Relaxed structures from a DFT study of interstitial O near the interface of amorphous Al2O3 on amorphous In3GaZn2O8

They can include metastable forms and reference structures, such as a clean host or a free molecule. Learned potentials proposed many of the starting structures, and made any amorphous part.

A periodic cell (Al52Ga10In30O159Zn20, charge -1, net moment 1 μB), relaxed in r2SCAN:
271
Lattice="11 0 0 0 11 0 0 0 26.1985" pbc="T T T"
O 7.548 9.457 0.226
O 0.333 10.059 0.202
In 8.21 3.521 0.391
In 2.548 3.71 0.635
O 5.503 7.155 0.604
Zn 6.994 0.232 0.816
Zn 3.598 0.295 0.776
O 9.233 5.177 0.953
O 5.968 3.175 1.111
Ga 5.695 5.257 1.054
In 3.447 7.436 1.147
In 9.396 9.089 1.085
O 1.302 7.726 1.159
O 3.819 5.202 1.424
In 0.092 6.008 1.413
Zn 0.023 2.351 1.622
O 9.148 2.219 1.677
O 3.254 9.641 1.766
O 3.252 1.992 1.884
Zn 1.313 9.709 1.983
O 1.02 3.927 2.229
O 5.845 0.073 2.38
O 9.466 7.458 2.385
O 0.843 0.746 2.578
O 8.825 10.504 2.554
In 5.33 2.062 2.727
O 6.529 5.654 2.711
Zn 8.44 5.731 2.66
O 3.933 7.201 3.224
Ga 10.289 0.05 3.529
Ga 2.322 1.551 3.487
Zn 8.819 2.713 3.507
Zn 4.03 5.11 3.469
O 0.584 6.465 3.595
O 0.199 9.394 3.646
In 4.223 9.459 3.627
O 7.135 1.932 3.935
O 9.384 4.499 3.944
O 4.741 3.473 4.051
Ga 10.185 7.665 4.121
O 6.107 8.934 4.213
In 7.215 10.713 4.169
O 3.532 0.388 4.29
In 0.633 4.368 4.258
Zn 2.311 7.061 4.382
In 6.32 6.888 4.537
O 10.003 1.499 4.566
O 1.693 2.561 4.882
O 2.623 5.224 4.924
O 8.483 7.136 4.967
O 2.897 8.722 5.227
Zn 1.117 9.433 5.416
In 6.197 2.918 5.576
O 6.733 5.034 5.649
O 8.804 10.188 5.57
O 10.819 8.011 5.913
O 6.237 0.517 5.976
In 8.83 5.013 5.992
Zn 4.22 0.671 6.091
O 10.931 4.836 6.139
O 5.108 6.984 6.3
In 9.164 1.099 6.456
Zn 1.113 1.574 6.495
O 4.402 2.576 6.587
In 2.783 4.12 6.644
O 8.043 2.978 6.683
In 8.837 8.418 6.823
O 0.956 10.668 6.827
Zn 0.309 6.531 7.158
In 3.885 8.354 7.155
Zn 5.792 5.504 7.327
O 10.565 2.161 7.463
O 9.262 6.435 7.61
O 4.233 10.4 7.641
O 2.159 2.497 7.863
O 1.835 7.925 7.886
O 1.246 5.064 7.988
O 7.149 8.775 8.008
In 6.413 10.789 7.98
O 4.154 4.751 8.211
O 8.374 0.561 8.341
Ga 0.931 9.555 8.266
In 4.071 2.526 8.734
In 7.823 2.798 8.809
O 10.171 9.181 8.827
O 6.001 1.736 8.867
O 6.816 4.85 8.897
In 0.427 3.229 9.019
Zn 8.609 5.643 9.244
O 4.385 8.09 9.286
O 9.426 3.913 9.702
Zn 2.313 7.357 9.714
O 1.768 9.845 9.87
In 3.908 10.129 9.911
In 6.582 8.234 9.967
In 9.335 0.091 10.114
In 4.918 5.176 10.135
O 3.38 1.135 10.155
O 6.054 10.281 10.198
O 10.817 1.493 10.364
O 1.911 3.689 10.447
O 8.536 7.232 10.424
Ga 10.203 8.074 10.369
Zn 1.487 0.635 10.625
O 0.589 6.943 10.66
O 7.991 1.655 10.844
O 4.753 3.237 10.769
Zn 6.015 1.564 10.903
O 3.25 6.296 11.059
O 6.066 6.527 11.194
O 9.874 9.546 11.532
Ga 3.106 2.705 11.594
In 9.317 2.939 11.77
In 1.493 5.273 11.846
O 3.735 9.55 12.035
Zn 7.928 6.36 12.135
In 4.493 7.51 12.287
O 2.117 1.288 12.366
O 10.86 4.048 12.435
O 8.01 4.511 12.604
O 5.317 1.258 12.7
O 6.258 8.622 12.652
Zn 5.505 10.379 12.805
O 2.957 4.056 12.868
O 10.024 1.419 13.303
Ga 9.928 8.977 13.295
O 8.712 7.569 13.497
Ga 0.839 1.446 13.617
In 2.441 9.489 13.64
O 0.624 8.382 13.743
O 3.409 7.545 14.005
O 0.958 5.651 14.057
Ga 5.9 2.077 14.208
Al 10.969 4.231 14.161
O 5.708 3.924 14.252
Al 7.56 4.212 14.28
Zn 3.876 4.522 14.368
O 7.704 2.418 14.512
In 7.138 8.519 14.559
O 1.288 10.949 14.599
O 6.349 10.458 14.679
O 0.931 2.886 14.753
O 9.404 9.924 14.822
Al 0.763 7.093 14.952
O 9.467 4.493 15.073
In 9.154 1.078 15.209
O 7.296 5.707 15.356
O 3.066 9.402 15.722
Al 3.643 7.653 15.844
O 5.244 1.583 15.932
O 4.049 5.78 15.903
O 10.22 7.257 15.867
O 5.623 7.69 15.927
Al 8.975 5.986 15.967
O 1.928 6.912 16.237
Al 6.146 0.075 16.29
O 3.002 3.536 16.302
Al 9.766 8.962 16.306
Al 1.816 10.531 16.276
Al 5.774 5.86 16.377
Al 1.232 2.652 16.508
O 8.083 8.455 16.621
O 10.394 2.061 16.707
Al 2.373 5.208 16.688
O 7.832 0.394 16.794
O 2.062 1.15 16.887
O 0.279 9.73 16.948
Al 4.534 2.878 16.956
O 0.642 4.33 17.047
O 5.728 4.192 17.22
Al 9.774 3.598 17.369
O 5.492 9.859 17.392
Al 6.532 8.286 17.477
O 8.884 5.182 17.551
O 8.033 2.899 17.814
O 3.857 7.764 17.866
O 6.607 6.423 17.959
Al 7.255 4.468 18.108
O 2.582 10.269 18.228
Al 7.909 1.244 18.336
Al 4.08 9.419 18.341
O 2.539 5.321 18.447
O 4.2 2.048 18.457
Al 2.536 1.152 18.715
Al 0.823 9.639 18.682
O 1.424 2.594 18.811
Al 2.696 6.983 18.942
Al 1.088 4.394 19.068
O 6.46 0.63 19.16
O 10.186 3.514 19.173
O 1.313 8.019 19.167
O 6.807 8.571 19.237
O 10.136 9.116 19.282
O 9.311 0.908 19.37
O 0.022 5.781 19.442
Al 10.871 1.875 19.529
O 0.769 0.229 19.563
Al 7.187 6.839 19.684
O 7.476 4.765 19.865
Al 9.413 5.062 19.936
Al 10.642 7.462 19.91
Al 5.064 1.576 19.967
O 8.899 6.835 20.033
O 4.509 9.391 20.137
Al 6.357 10.024 20.28
Al 9.456 10.38 20.266
O 3.33 0.917 20.405
O 3.4 6.813 20.551
O 1.805 4.339 20.899
O 5.902 6.423 20.861
O 5.898 2.862 20.963
O 7.946 10.234 21.068
O 0.408 1.927 21.274
Al 6.112 4.666 21.308
Al 4.795 7.795 21.303
O 5.546 0.395 21.376
Al 0.927 0.215 21.471
O 2.052 9.846 21.54
Al 3.768 10.515 21.476
O 9.812 4.657 21.619
Al 2.912 5.522 21.638
O 0.121 7.454 21.627
O 10.384 10.425 21.744
O 6.137 8.81 21.965
Al 1.34 3.12 22.086
O 4.332 4.593 22.188
Al 6.486 1.697 22.3
Al 1.673 8.176 22.391
Al 0.077 5.774 22.522
O 3.59 8.288 22.593
O 8.147 2.3 22.679
Al 7.522 9.59 22.654
O 7.153 4.87 22.82
O 1.854 6.32 22.805
O 2.734 2.431 22.996
Al 8.793 4.113 22.968
O 0.601 4.061 23.335
O 3.956 10.929 23.285
O 0.997 0.439 23.426
Al 10.41 9.996 23.434
Al 4.114 3.42 23.501
O 8.94 8.901 23.468
O 6.99 0.089 23.556
O 5.558 2.405 23.673
O 9.767 5.892 23.756
Al 2.631 0.877 23.88
O 0.718 8.822 23.861
O 4.952 6.426 24.057
Al 6.503 5.764 24.229
Al 4.091 7.893 24.224
Al 8.534 1.524 24.255
Al 5.38 10.789 24.347
Al 9.192 7.38 24.423
O 9.807 0.322 24.563
O 9.314 3.353 24.589
O 7.496 7.118 24.84
O 5.337 9.088 24.815
Al 0.04 3.844 24.972
O 3.972 3.382 25.282
Al 0.513 0.593 25.357
O 2.773 8.031 25.363
O 2.33 0.598 25.552
O 7.431 1.773 25.634
Al 5.646 2.563 25.574
O 6.55 4.616 25.567
Al 0.984 8.405 25.629
O 5.149 0.755 25.815
O 10.226 7.769 25.786
Al 6.494 8.207 25.836
O 0.436 2.317 25.853
O 1.001 4.949 25.956

A periodic cell (Al52Ga10In30O159Zn20), relaxed in r2SCAN:
271
Lattice="11 0 0 0 11 0 0 0 26.1985" pbc="T T T"
O 7.526 9.434 0.248
O 0.334 10.031 0.22
In 8.222 3.52 0.354
In 2.534 3.669 0.633
O 5.488 7.132 0.645
Zn 3.601 0.242 0.771
Zn 6.967 0.221 0.792
O 9.223 5.174 0.968
O 5.944 3.17 1.114
Ga 5.675 5.223 1.069
In 9.389 9.085 1.076
In 3.432 7.399 1.179
O 1.286 7.686 1.208
O 3.791 5.171 1.448
In 0.091 5.958 1.442
Zn 0.015 2.289 1.622
O 9.136 2.235 1.677
O 3.243 9.601 1.799
O 3.242 1.948 1.879
Zn 1.292 9.684 2.006
O 0.999 3.884 2.253
O 5.849 0.082 2.381
O 9.473 7.459 2.395
O 0.82 0.69 2.599
Zn 8.415 5.763 2.638
O 8.823 10.494 2.558
In 5.314 2.065 2.724
O 6.517 5.63 2.727
O 3.895 7.135 3.295
Ga 2.319 1.49 3.467
Zn 8.779 2.76 3.473
Zn 3.934 5.067 3.492
Ga 10.256 0.011 3.585
O 0.525 6.379 3.705
O 0.195 9.365 3.705
In 4.172 9.422 3.671
O 7.117 1.965 3.951
O 9.377 4.545 3.972
O 4.675 3.449 4.064
Ga 10.168 7.657 4.125
In 7.19 10.712 4.126
O 6.072 8.934 4.231
O 3.535 0.36 4.309
In 0.585 4.236 4.288
Zn 2.256 7.038 4.449
O 10.01 1.553 4.526
In 6.246 6.879 4.509
O 1.705 2.488 4.864
O 2.486 5.179 5.003
O 8.448 7.153 4.982
O 2.851 8.714 5.273
Zn 1.092 9.459 5.495
O 8.851 10.23 5.489
In 6.134 2.917 5.586
O 6.649 5.032 5.638
O 10.822 7.977 5.942
O 6.267 0.532 5.977
In 8.72 5.017 5.961
Zn 4.244 0.667 6.091
O 10.664 4.003 6.288
O 5.081 6.992 6.314
In 9.132 1.183 6.356
Zn 1.27 1.571 6.509
O 4.341 2.578 6.619
O 7.994 2.996 6.682
In 2.796 4.241 6.781
In 8.844 8.446 6.791
O 0.782 10.758 6.875
O 10.643 2.762 7.083
Zn 0.304 6.6 7.237
In 3.925 8.386 7.215
Zn 5.816 5.559 7.36
O 9.31 6.368 7.53
O 4.248 10.436 7.644
O 2.106 2.578 7.929
O 1.885 8.026 7.911
O 7.253 8.864 8.041
In 6.467 10.84 7.988
O 1.359 5.308 8.107
O 8.523 0.686 8.267
O 4.22 4.759 8.261
Ga 0.957 9.61 8.334
O 6.058 1.778 8.82
In 4.105 2.535 8.76
In 7.838 2.859 8.825
O 10.196 9.173 8.834
O 6.872 4.898 8.893
In 0.502 3.462 9.1
Zn 8.652 5.701 9.241
O 4.579 8.144 9.298
Zn 2.113 6.716 9.409
O 9.472 3.965 9.681
O 1.762 10.001 9.893
In 3.896 10.101 9.92
In 6.636 8.323 10.038
In 9.413 0.119 10.083
O 10.886 1.558 10.06
O 3.485 1.149 10.17
In 4.995 5.18 10.188
O 6.092 10.393 10.176
O 8.549 7.272 10.409
Ga 10.238 8.088 10.395
O 2.019 3.731 10.496
Zn 1.548 0.802 10.566
O 0.514 6.83 10.637
O 8.05 1.664 10.802
O 4.844 3.236 10.776
Zn 6.05 1.468 10.877
O 3.251 6.299 10.96
O 6.096 6.543 11.24
O 9.909 9.582 11.519
Ga 3.221 2.729 11.65
In 9.293 2.973 11.799
In 1.553 5.294 11.927
O 3.73 9.596 12.04
Zn 7.939 6.386 12.133
In 4.46 7.553 12.2
O 2.133 1.353 12.342
O 10.904 4.013 12.415
O 8.02 4.532 12.582
O 6.253 8.686 12.578
O 5.31 1.302 12.697
Zn 5.463 10.418 12.845
O 3.042 4.098 12.895
O 10.045 1.413 13.249
Ga 9.929 9.02 13.292
O 8.703 7.619 13.465
Ga 0.859 1.464 13.601
In 2.429 9.48 13.629
O 0.616 8.381 13.721
O 0.943 5.663 14.037
O 3.43 7.537 13.965
Al 10.967 4.232 14.146
Ga 5.92 2.105 14.204
O 5.747 3.947 14.256
Al 7.587 4.239 14.274
Zn 3.929 4.566 14.405
O 7.737 2.43 14.462
In 7.106 8.516 14.525
O 1.298 10.963 14.578
O 0.934 2.898 14.746
O 6.334 10.457 14.674
O 9.421 9.957 14.817
Al 0.751 7.103 14.945
O 9.455 4.526 15.018
In 9.169 1.092 15.19
O 7.303 5.742 15.341
O 3.057 9.396 15.699
Al 3.647 7.656 15.826
O 5.262 1.603 15.921
O 4.062 5.798 15.926
O 10.212 7.273 15.854
O 5.623 7.707 15.917
Al 8.979 5.994 15.963
O 1.93 6.907 16.21
Al 6.148 0.084 16.285
O 3.01 3.55 16.302
Al 9.76 8.982 16.3
Al 1.819 10.538 16.265
Al 5.791 5.879 16.383
Al 1.237 2.662 16.503
O 8.077 8.483 16.598
O 10.393 2.073 16.687
Al 2.373 5.215 16.697
O 7.835 0.409 16.778
O 2.065 1.157 16.875
O 0.282 9.737 16.938
Al 4.545 2.89 16.953
O 0.641 4.333 17.046
O 5.743 4.203 17.213
Al 9.78 3.589 17.398
O 5.489 9.871 17.389
O 8.889 5.172 17.532
Al 6.54 8.306 17.472
O 8.041 2.896 17.827
O 3.854 7.771 17.863
O 6.621 6.44 17.953
Al 7.264 4.466 18.111
O 2.585 10.274 18.214
Al 7.916 1.237 18.334
Al 4.083 9.423 18.345
O 4.209 2.054 18.447
O 2.536 5.328 18.453
Al 2.544 1.155 18.705
Al 0.824 9.639 18.675
O 1.424 2.59 18.81
Al 2.703 6.989 18.949
Al 1.093 4.393 19.082
O 6.466 0.629 19.162
O 10.191 3.509 19.189
O 1.316 8.021 19.166
O 6.812 8.582 19.235
O 10.137 9.112 19.275
O 9.318 0.9 19.368
Al 10.879 1.866 19.542
O 0.021 5.777 19.451
O 0.774 0.22 19.571
Al 7.191 6.849 19.684
O 7.48 4.772 19.865
Al 10.647 7.462 19.915
Al 5.071 1.581 19.957
Al 9.415 5.062 19.958
O 8.902 6.836 20.042
O 4.512 9.393 20.144
Al 6.362 10.029 20.283
Al 9.46 10.37 20.267
O 3.344 0.919 20.392
O 3.4 6.813 20.559
O 1.81 4.33 20.904
O 5.906 6.431 20.865
O 5.896 2.873 20.956
O 7.95 10.226 21.075
O 0.412 1.915 21.284
Al 6.114 4.675 21.309
Al 4.791 7.797 21.314
O 5.556 0.404 21.382
Al 0.926 0.201 21.479
Al 3.775 10.527 21.471
O 9.813 4.646 21.634
Al 2.911 5.519 21.644
O 0.126 7.45 21.633
O 2.066 9.845 21.555
O 10.387 10.405 21.749
O 6.128 8.815 21.981
Al 1.346 3.109 22.091
O 4.333 4.595 22.197
Al 6.478 1.717 22.289
Al 1.678 8.166 22.401
Al 0.076 5.766 22.535
O 3.585 8.259 22.617
O 8.143 2.283 22.687
Al 7.529 9.574 22.657
O 7.153 4.86 22.826
O 1.851 6.306 22.816
O 2.739 2.414 22.999
Al 8.793 4.093 22.979
O 0.609 4.046 23.344
O 3.965 10.918 23.284
O 0.995 0.427 23.438
Al 10.409 9.964 23.437
Al 4.111 3.415 23.504
O 8.938 8.873 23.472
O 7.01 0.068 23.585
O 5.558 2.402 23.676
O 9.767 5.877 23.77
Al 2.635 0.858 23.883
O 0.723 8.806 23.878
O 4.942 6.4 24.104
Al 8.494 1.451 24.246
Al 6.499 5.746 24.238
Al 4.073 7.864 24.249
Al 5.382 10.76 24.347
Al 9.183 7.359 24.437
O 9.801 0.286 24.573
O 9.317 3.336 24.597
O 5.316 9.065 24.84
O 7.488 7.099 24.863
Al 0.043 3.811 24.973
O 3.965 3.365 25.287
Al 0.516 0.56 25.35
O 2.759 7.995 25.4
O 2.335 0.559 25.555
O 7.422 1.76 25.64
Al 5.64 2.55 25.574
O 6.549 4.597 25.576
Al 0.975 8.374 25.648
O 5.148 0.733 25.816
O 10.22 7.751 25.799
O 0.446 2.285 25.862
Al 6.473 8.18 25.857
O 0.992 4.912 25.978

A periodic cell (Al52Ga10In30O159Zn20), relaxed in r2SCAN:
271
Lattice="11 0 0 0 11 0 0 0 26.1985" pbc="T T T"
O 7.57 9.467 0.246
O 0.352 10.066 0.215
In 8.257 3.505 0.424
In 2.578 3.75 0.629
O 5.58 7.165 0.635
Zn 6.946 0.219 0.803
Zn 3.604 0.34 0.777
Ga 5.768 5.277 1.042
O 6.006 3.185 1.136
O 9.23 5.158 1.097
In 3.501 7.455 1.111
In 9.415 9.112 1.109
O 1.341 7.726 1.171
O 3.887 5.215 1.401
In 0.091 6.043 1.39
Zn 0.065 2.404 1.614
O 3.288 9.671 1.742
O 9.2 2.269 1.781
O 3.3 2.034 1.904
Zn 1.357 9.727 1.968
O 1.058 3.979 2.227
O 5.866 0.09 2.424
O 9.463 7.484 2.429
O 0.868 0.8 2.58
O 8.87 10.526 2.591
In 5.381 2.092 2.764
O 6.55 5.607 2.771
Zn 8.486 5.721 2.803
O 4.009 7.253 3.161
Zn 4.195 5.114 3.393
Ga 10.342 0.098 3.53
Ga 2.356 1.567 3.481
Zn 8.92 2.725 3.619
O 0.592 6.503 3.645
O 0.248 9.433 3.625
In 4.294 9.463 3.583
O 7.207 1.952 3.964
Ga 10.199 7.72 4.137
O 4.747 3.445 4.151
O 9.537 4.499 4.163
O 6.165 8.927 4.219
In 7.257 10.713 4.17
O 3.511 0.358 4.282
In 0.714 4.433 4.253
Zn 2.379 7.083 4.271
In 6.361 6.885 4.571
O 10.082 1.472 4.687
O 2.741 5.245 4.743
O 1.724 2.593 4.892
O 8.513 7.078 5.013
O 2.976 8.674 5.205
Zn 1.212 9.45 5.341
In 6.249 2.817 5.641
O 8.791 10.164 5.601
O 6.772 4.956 5.692
O 10.813 8.125 5.898
O 6.237 0.5 5.97
Zn 4.193 0.541 6.083
In 8.836 4.961 6.135
In 2.994 3.979 6.314
O 5.135 6.954 6.292
O 0.747 4.976 6.429
In 9.152 1.025 6.538
Zn 1.128 1.535 6.509
O 4.412 2.437 6.611
O 8.1 2.904 6.779
In 8.823 8.422 6.846
O 1.435 10.617 6.79
O 10.692 4.072 6.961
Zn 0.349 6.737 7.203
In 3.869 8.293 7.151
Zn 5.784 5.479 7.325
O 9.396 6.435 7.631
O 4.248 10.331 7.644
O 10.703 1.403 7.804
O 2.05 2.767 7.754
O 1.791 7.867 7.903
O 7.124 8.732 8.013
In 6.353 10.754 7.996
O 4.088 4.754 8.109
Ga 0.937 9.605 8.212
O 8.242 0.543 8.388
In 3.93 2.557 8.717
O 10.174 9.198 8.749
O 5.867 1.719 8.902
In 7.683 2.78 8.886
O 6.799 4.848 8.891
In 0.298 3.029 9.023
Zn 8.628 5.603 9.253
O 4.332 8.07 9.275
O 9.38 3.842 9.682
Zn 2.269 7.551 9.834
O 1.742 9.741 9.875
In 3.891 10.148 9.906
O 3.199 1.118 10.045
In 6.535 8.207 9.971
In 9.291 0.115 10.096
In 4.79 5.216 10.077
O 6.012 10.248 10.204
Ga 10.147 8.091 10.314
O 1.784 3.731 10.362
O 8.497 7.215 10.383
O 10.763 1.468 10.544
O 0.507 6.92 10.568
Zn 1.409 0.518 10.694
O 4.608 3.262 10.718
Zn 5.92 1.607 10.92
O 7.908 1.669 10.863
O 3.176 6.33 11.066
O 6.004 6.497 11.164
O 9.839 9.546 11.488
Ga 2.961 2.755 11.551
In 9.259 2.904 11.825
In 1.4 5.306 11.812
O 3.705 9.541 12.018
Zn 7.89 6.36 12.123
In 4.469 7.488 12.306
O 2.084 1.304 12.356
O 10.813 4.037 12.42
O 7.956 4.511 12.582
O 6.236 8.594 12.644
O 5.273 1.242 12.694
O 2.879 4.095 12.827
Zn 5.5 10.362 12.79
O 9.995 1.414 13.335
Ga 9.905 8.984 13.27
O 8.689 7.578 13.458
Ga 0.813 1.45 13.628
O 0.606 8.395 13.711
In 2.435 9.492 13.65
O 0.903 5.675 14.009
O 3.381 7.549 14.009
Al 10.942 4.238 14.144
Ga 5.862 2.072 14.197
O 5.659 3.919 14.231
Al 7.517 4.216 14.265
Zn 3.82 4.504 14.348
O 7.669 2.419 14.483
In 7.125 8.511 14.558
O 1.287 10.959 14.597
O 0.919 2.904 14.742
O 6.33 10.451 14.666
O 9.386 9.922 14.805
Al 0.741 7.104 14.93
O 9.434 4.496 15.036
In 9.117 1.083 15.222
O 7.269 5.711 15.339
O 3.051 9.403 15.725
O 10.194 7.259 15.839
Al 3.623 7.651 15.85
O 5.221 1.579 15.922
O 4.03 5.779 15.892
Al 8.958 5.975 15.948
O 5.606 7.692 15.928
O 1.902 6.904 16.217
Al 6.123 0.07 16.279
O 2.989 3.538 16.287
Al 9.752 8.963 16.291
Al 1.804 10.537 16.28
Al 5.754 5.861 16.373
Al 1.214 2.657 16.498
O 8.067 8.466 16.613
O 10.378 2.068 16.699
Al 2.36 5.21 16.687
O 7.806 0.399 16.793
O 2.044 1.158 16.889
Al 4.521 2.88 16.95
O 0.265 9.729 16.942
O 0.63 4.328 17.05
O 5.72 4.192 17.211
Al 9.763 3.594 17.388
O 5.48 9.86 17.392
O 8.872 5.177 17.532
Al 6.521 8.288 17.477
O 8.022 2.897 17.823
O 3.839 7.767 17.862
O 6.598 6.424 17.956
Al 7.246 4.471 18.105
O 2.572 10.274 18.226
Al 7.898 1.241 18.341
Al 4.07 9.421 18.344
O 2.533 5.323 18.444
O 4.194 2.052 18.456
Al 2.53 1.156 18.714
Al 0.811 9.636 18.678
O 1.415 2.594 18.823
Al 2.691 6.981 18.947
Al 1.088 4.394 19.074
O 6.453 0.628 19.171
O 10.175 3.513 19.186
O 1.309 8.02 19.169
O 6.804 8.573 19.238
O 10.131 9.113 19.288
O 9.306 0.908 19.37
Al 10.866 1.875 19.541
O 0.02 5.776 19.456
O 0.762 0.224 19.568
Al 7.189 6.841 19.681
O 7.474 4.769 19.864
Al 10.642 7.461 19.917
Al 5.059 1.58 19.968
Al 9.411 5.061 19.956
O 8.899 6.834 20.04
O 4.511 9.394 20.142
Al 6.36 10.028 20.284
Al 9.46 10.38 20.27
O 3.331 0.917 20.407
O 3.407 6.813 20.55
O 1.822 4.338 20.9
O 5.91 6.429 20.868
O 5.897 2.868 20.967
O 7.95 10.238 21.075
O 0.416 1.923 21.284
Al 6.12 4.674 21.31
Al 4.802 7.802 21.294
O 5.548 0.401 21.391
Al 0.932 0.21 21.465
Al 3.775 10.518 21.482
O 9.809 4.66 21.64
Al 2.923 5.524 21.641
O 0.129 7.453 21.634
O 2.062 9.846 21.558
O 10.389 10.426 21.75
O 6.141 8.817 21.976
Al 1.361 3.115 22.082
O 4.346 4.604 22.206
Al 6.49 1.709 22.294
Al 1.681 8.171 22.397
Al 0.091 5.772 22.529
O 3.603 8.279 22.595
O 8.155 2.293 22.691
Al 7.537 9.587 22.659
O 7.164 4.866 22.825
O 1.867 6.319 22.811
O 2.752 2.426 23.002
Al 8.793 4.087 22.974
O 0.62 4.054 23.329
O 3.964 10.924 23.301
O 0.999 0.429 23.443
Al 10.429 10.004 23.44
Al 4.131 3.418 23.508
O 8.957 8.907 23.483
O 7.019 0.092 23.579
O 5.578 2.403 23.686
O 9.817 5.899 23.792
Al 2.635 0.874 23.883
O 0.721 8.812 23.876
O 4.979 6.429 24.11
Al 6.533 5.763 24.237
Al 4.118 7.901 24.22
Al 8.513 1.483 24.259
Al 9.23 7.389 24.433
Al 5.395 10.796 24.351
O 9.814 0.318 24.58
O 9.315 3.368 24.609
O 7.534 7.115 24.845
O 5.364 9.094 24.826
Al 0.047 3.852 24.958
O 4 3.391 25.292
Al 0.517 0.605 25.361
O 2.798 8.045 25.361
O 2.337 0.629 25.562
Al 5.678 2.583 25.587
O 6.596 4.608 25.577
Al 1.005 8.409 25.638
O 7.457 1.772 25.669
O 5.176 0.761 25.83
O 10.245 7.76 25.83
Al 6.535 8.211 25.831
O 0.43 2.33 25.856
O 1.001 4.958 25.953
